DFT results

## barium scandium hafnium oxide (BaSc2HfO6) (space group P4/mmm, tetragonal), fixed BaAl2HfO6 cell
r²SCAN0 results
calculated min. direct gap: 3.861 eV

## NbRh (space group Cmmm)
hybrid DFT (HSE06) results
calculated E_g: 0.0 eV
measured: NbRh (phase not stated): band gap 0 eV (a metal, no gap)

## Au-Cu compound AuCu5 (space group P-62m, hexagonal)
EAM (force field) results
second-order elastic constant C44: 19.16 GPa
Poisson's ratio (Hill): 0.396
v_L (polycrystal): 3.600 km s⁻¹
aggregate shear-wave velocity V_S: 1.492 km s⁻¹
Debye temperature Θ_D from the average sound velocity: 215.0 K

## indium aluminum gallium arsenide (In8AlGaAs10) (space group Cm, monoclinic)
hybrid DFT (HSE06) results
calculated E_g: 0.6 eV